Simulation summary

According to r2SCAN meta-GGA, ZrSiO4 (zirconium orthosilicate) in No. 141 has an energy above the convex hull of 0.0 meV per atom, a cohesive energy Ec of 7.04 eV/atom and a ρ of 4.63 g/cc. When it is measured, the density is 4.68 g/cm³ (zircon, 298 K, approximate).

According to r2SCAN meta-GGA, the (110) surface of InSe in I4/mmm (ending in InSe over InSe) has an E_surf of 0.24 J/m2.